First-principles data

InGa3P3Sb in R3m, No. 160 by GFN1-xTB (tight binding) → volume per atom 24 Å3/atom
BiSbAs2 in R3m, No. 160 by rVV10 (remark: without LO-TO splitting) → highest phonon wavenumber at q = 0 (without LO–TO splitting) 201 cm⁻¹
AlSiO3 in P-31m by PBEsol+D3(BJ) → theoretical energy band gap 5.2 eV
B3P2Bi in P3m1 by HSE06 → mean density of states in a window of roughly ±0.4 eV centred on E_F 0.051 states/eV per atom